Computed values

ordered Cd₀.₂Zn₀.₈S₀.₄Te₀.₆ (space group R3m)
functional: r²SCAN
energy of formation: -0.66 eV per atom

ScHfPtZn (space group P4mm)
functional: r²SCAN
energy of formation: -0.77 eV per atom

Ba₂ScAgO₄ (space group P4/mmm)
functional: LDA
energy of formation: -2.79 eV per atom

CoZnSn₂O₆ (space group R3)
functional: BEEF-vdW
energy of formation: -1.39 eV per atom